Formula  Symmetry  System  Theory  Remark  Result
Mn3NiNd4O12  P-1, #2  -  r²SCAN+U  -  volumetric mass density 7.04 g/cm3; energy relative to competing phases 3 meV atom⁻¹
ThS2 (101) surface  P4/nmm, #129  -  r²SCAN+rVV10  -  surface energy γ 0.7 J/m^2
Pd2I3Br  P21  -  an optimally tuned hybrid with spin-orbit coupling  -  calculated bandgap energy 2.2 eV
LiNbO3-type MgTiO3  R3c  -  r²SCAN+U, at 0 K, by one route  -  spontaneous polarisation 105.4 μC/cm²
NbTaSiTe4  P2_1, #4  -  r²SCAN+rVV10  -  ΔE_f -0.5 eV atom⁻¹
Ir2PtNaO6  Cmmm, #65  spin-orbit: if heavy  the Boltzmann equation for a metal (r²SCAN, scaled by Ziman's formula, with PBEsol's spin-orbit correction)  -  r2SCAN Ziman electron-phonon resistivity at 77 K, SOC-corrected where applicable 3.89 μΩ-cm
CaLaAgSeS2  Pnma  -  DFT (r2SCAN)  -  V/N 24 Å³ per atom
Pd3CuO4  Pnnm, #58  -  Boltzmann equation in r²SCAN+rVV10  without scattering by spins  κ_ph anisotropy ratio (max/min, 300 K, r2SCAN-BTE) 1.07; r2SCAN BTE phonon thermal conductivity κ_ph in the direction of poorest heat conduction at 300 K 53.87 W/m·K; mean phonon thermal conductivity κ_ph at 300 K calculated using r2SCAN with van der Waals corrections 56.3 W/m·K
BeS2  P-42_1m, #113  -  hybrid DFT (HSE06)  -  calculated E_g^dir 3.71 eV; volumetric mass density 1.95 g/cm3; energy relative to competing phases 124 meV atom⁻¹
Lu2Sc3Ge3  P63/mcm  -  DFT (PBEsol)  -  ΔE_f -0.8 eV atom⁻¹
InSbSe  Pnma, #62  -  hybrid DFT (HSE06)  -  calculated bandgap energy 1.2 eV
CaAl3NO2F12  R-3m, #166  -  r²SCAN+rVV10  -  magnetic moment 0.0 μ_B/atom
IrTa (311) surface  Pmma, #51  -  DFT (r2SCAN)  perhaps lowered by a distortion  surface energy γ 2.6 J/m^2
Nb2TaCoO5  Amm2, #38  -  r²SCAN+U  -  V/N 12 Å³ per atom
Sn4CuPr2  Pnma, #62  -  DFT (r2SCAN)  -  average interband ε_2 from 800 to 2500 nm 37.1; spectrally averaged (700–1350 nm) volume-normalised absorption of a small nanosphere in water 5.1 μm² per μm³; spectrally averaged (400–700 nm) volume-normalised absorption of a small nanosphere in water 14.9 μm² per μm³
Sn7Au6Si3P12  C2, #5  -  phonons at Γ and the response to a field (r²SCAN+rVV10)  -  relative permittivity ε_r (static, AMSET input) 31.4; ħω_po 11 meV